Task: estimate the r2SCAN result for Mg16Cr7AsN24 in Pm (remark: the magnetic order is undecided).
Answer: net magnetic moment μ 0.15 μB per atom

Task: estimate the r2SCAN+rVV10 result for Ca8Mn15CoSb16 in Cm.
Answer: net magnetic moment μ 0.19 μB per atom

Q: What does r2SCAN give for magnesium ruthenium silicide (MgRu2Si) in Fm-3m?
A: The net magnetic moment μ is 0.00 μB per atom.

Q: What does HSEsol give for cesium sodium telluride (CsNaTe) in P4/nmm?
A: The net magnetic moment μ is 0.00 μB per atom.

Task: estimate the r2SCAN result for ZnSiSbP in I212121.
Answer: net magnetic moment μ 0.00 μB per atom

Q: What does r2SCAN+U give for pseudobrookite CoTi2O5?
A: The net magnetic moment μ is 0.00 μB per atom.

Task: estimate the r2SCAN result for intermetallic CeNi2Zn in P63/mmc.
Answer: net magnetic moment μ 0.00 μB per atom

Task: estimate the r2SCAN result for intermetallic Ho8PtCu8Pb7 in Fmm2 (remark: 4f moments left out).
Answer: net magnetic moment μ 0.00 μB per atom

Task: estimate the r2SCAN+rVV10 result for Li6PbBi in P4/mmm.
Answer: net magnetic moment μ 0.00 μB per atom

Q: What does r2SCAN give for intermetallic Cs12Au6Sn in Im-3?
A: The net magnetic moment μ is 0.00 μB per atom.

Task: estimate the HSE06 result for Ca2ZrTiGe2O10 in P-1.
Answer: net magnetic moment μ 0.00 μB per atom

Task: estimate the r2SCAN result for zircon-type TmAsO4 (remark: 4f moments left out).
Answer: net magnetic moment μ 0.00 μB per atom

Q: What does HSE06 give for orthorhombic CaVO3?
A: The net magnetic moment μ is 0.00 μB per atom.

Task: estimate the r2SCAN result for Na6Sr18FeRu5O36 in P-3 (remark: the magnetic order is undecided).
Answer: net magnetic moment μ 0.00 μB per atom

Q: What does HSE06 give for perovskite CaZrS3 in Pnma?
A: The net magnetic moment μ is 0.00 μB per atom.

Q: What does r2SCAN give for cobalt boride (Co2B) in I4/mcm?
A: The net magnetic moment μ is 0.89 μB per atom.
Experiment gives Co2B (I4/mcm) a saturation moment per atom of 0.507 μB (Al2Cu type, bulk magnetic measurements).